Simulation summary

Calculations on an O atom (bonded to 1 Ga and 2 Zn; 3.22 Å from the defect) at an O vacancy (charge +2; the missing O was bonded to 1 Ga and 3 Zn; nearest metals Zn at 2.2 Å, Zn at 2.3 Å, Zn at 2.3 Å, Ga at 2.7 Å and Zn at 3.2 Å) in In-Ga-Zn oxide (amorphous, 1:1:2 metal atomic ratio) with DFT-r2SCAN (remark: such values missed their lab check; a learned potential made the glass) yield a ¹⁷O QCC (C_Q) of 4.66 MHz and a quadrupole asymmetry parameter η of 0.11.

Calculations on an O atom (of a hydroxyl; neighbours Zn at 2.03 Å (which has 4 O), Zn at 2.12 Å (5 O), In at 2.37 Å (5 O); H at 0.968 Å; 0.97 Å from the defect) at interstitial H (charge -1; as a hydroxyl; nearest metals Zn at 2.5 Å, Zn at 2.6 Å, In at 2.8 Å, Ga at 2.9 Å and Zn at 3.1 Å) in amorphous InGaZnO4 of low density (5.24 g/cm³) with DFT-r2SCAN (remark: not checked against measurements; a learned potential made the glass; the structure isn't a minimum in HSE06; metals trap two of the electrons, and in HSE06 such forms are almost never as stable as charge +1; without the cell's charged background, about 0.2 eV higher per unit of positive charge; with the core hole its sign may differ) yield an O 1s XPS binding energy shift (initial-state approximation) referenced to the mean of all O sites in the defect-free film of 1.01 eV and an initial-state O 1s core-level binding energy shift relative to the same atom in the defect-free structure of 1.19 eV.

With harmonic transition-state theory on optB88-vdW//rev-vdW-DF2, we obtain for the reaction Co(tmeda)* → Co(CH3N(CH3)CH2CHN(CH3)CH3)* + H* on Co/Si-terminated CoSi2(110) (tmeda: tetramethylethylenediamine) (remark: the same calculation in rev-vdW-DF2 missed its lab check on barriers) a log₁₀ of the forward rate constant kf (s⁻¹) at 200 °C of 6.7, a log₁₀ of the forward rate constant kf (s⁻¹) at 300 °C of 8.0, a log₁₀ of the forward rate constant kf (s⁻¹) at 400 °C of 8.9 and a common logarithm of the rate constant of the back reaction in s⁻¹ per site, at 300 °C and unit coverages of 4.9.

With RPBE//rev-vdW-DF2, we obtain for the formation of RhH(PF₃)₃* and PF₃* from RhH(PF₃)₄* on the (111) facet of Rh already carrying 1.9 PF₃* per nm² (1.57 nm² of surface per periodic cell) (remark: the top lies below the separated reactants or products) an ETS − E(gas-phase reactant) of 1.05 eV.

With DFT-HSE06, we obtain for the C–Si complex (C_Al–Si_Al) in corundum (Al₂O₃) (ground-state configuration in each charge state) (remark: the supercell may bias an open shell's anisotropy; a charge isn't stable at this strain; not checked against measurements) a (+2/+1) charge transition level above the VBM at +2% biaxial strain in the (001) plane of 4.412 eV.

Calculations on an anatase TiO₂ supercell of 8 formula units with 2 In substituting for Ti and 2 Cl for O (lowest-energy arrangement identified, unstressed, Cm, a ≤ b in the ideal anatase setting) with r2SCAN+rVV10 (remark: this method missed its lab check; the anatase cell is probably only metastable) yield a c-axis soft-mode contribution normalized to the c-axis ionic dielectric constant of 0.16.

Calculations on the C–Zr complex (C_O–Zr_Hf) in monoclinic HfO₂ (P2₁/c) (charge +1, spin 1/2, on the O site with 3 Hf at a mean 2.08 Å, about C1 symmetry, nucleus: Zr with 6 O at 2.08 to 2.22 Å and 1 C at 2.14 Å, part of the defect, 2.14 Å from the atom with the most spin) with PBEsol on HSE06 geometries (remark: the isotropic part lacks core polarization) yield an axial hyperfine parameter b of ⁹¹Zr (defined by A∥ = a + 2b) of -2.44 MHz.

Calculations on the surface reaction CH₂CHCH₂_ads → CH₂CCH₂_ads + H_ads on single-crystal Pt(111) with r2SCAN+rVV10//rev-vdW-DF2 (remark: not checked against measurements) yield a reaction energy for separately adsorbed reactants and products of 0.05 eV.

With RPBE//r2SCAN+rVV10, we obtain for the etch step (*Ge)GeBr3 → *GeBr + GeBr2(g) (GeBr2 leaving) on Ge(111) with a monolayer of H (one on each outermost Ge atom) (computational cell spanning 1.25 nm² in the surface plane) (remark: r2SCAN+rVV10 missed its lab check on desorption) a reaction energy ΔE with the products at infinite separation of 0.04 eV.

Calculations on an O atom (neighbours Zn at 1.94 Å (which has 3 O), Ga at 1.94 Å (4 O), Ga at 1.97 Å (4 O), Zn at 2.37 Å (4 O); 2.0 Å from the defect) at an O vacancy (charge +2; the missing O was bonded to 2 Ga and 1 Zn; nearest metals Ga at 1.6 Å, Ga at 2.0 Å, Zn at 2.4 Å, Ga at 3.3 Å and Zn at 3.3 Å) in In-Ga-Zn oxide (amorphous, 1:3:6 metal atomic ratio) with LAK on r2SCAN geometries (remark: such values missed their lab check; a learned potential made the glass; includes a lasting rearrangement of the glass) yield a ¹⁷O QCC (C_Q) of -4.32 MHz and a quadrupole asymmetry parameter η of 0.87.

Calculations on a Si atom (bonded to 4 Si at 2.34 to 2.36 Å; 3.8 Å from the defect's centre; 6.5 Å into the Si from the other interface) at a Si vacancy (charge -1; spin moment 1 μB; 8.6 Å into the Si from the interface) in a stack of SiO₂ on (110)-oriented Si with PBEsol ΔSCF on HSE06 geometries (remark: atoms' shifts narrowly missed their lab check; one small model of the interface; the frozen core made Si's shifts 12% too large in test molecules) yield an initial-state component of the Si 2p binding-energy shift, referenced to the average peak position inside the pristine silicon of -0.34 eV and a final-state relaxation part of the Si 2p chemical shift vs. the average line inside defect-free silicon of -0.04 eV.

With DFT-PBEsol, we obtain for Ti substituting Co at the coincidence heterointerface of B20-structure CoSi(001) with O-terminated α-quartz SiO₂(0001) (one solute per 1.54 nm² of interface, lattice-matched at 8:7 surface cells with a 0° twist, mismatch strain of 2.9% and 1.8% taken up by SiO₂) (remark: not checked against measurements; an idealized interface, with no sites tried inside the SiO2; the partner has distorted; the host has moments that may be an artifact; the interface was relaxed in a higher electronic state) a minimum segregation energy over all sites, relative to a substitutional site in bulk CoSi (negative if bound) of -3.46 eV.